Simulation summary

[r²SCAN] zinc-blende InP (F-43m), As on In's site, net spin 1 μB at charge +1 and 0 μB at charge 0 (remark: such energies were too low in their lab check): vertical PL energy, conduction band electron captured by the defect at q = +1 = 0.22 eV, E_abs for electron photoemission to the conduction band from q = 0 (vertical) = 0.56 eV, vertical emission energy for radiative capture of a hole by the defect in charge state 0 = 0.47 eV, vertical photoionization energy for hole emission from charge state +1 = 0.81 eV
[GGA-PBEsol] sigma-5 (210)[001] symmetric tilt grain boundary in fcc Al with Ti impurity, one solute atom per 0.89 nm² (remark: only its sign in r2SCAN was checked against measurements; may depend on the cell's size): Rice-Wang strengthening energy per solute atom (positive = strengthening, negative = embrittling), solute in its most stable site on either fracture surface = 0.23 eV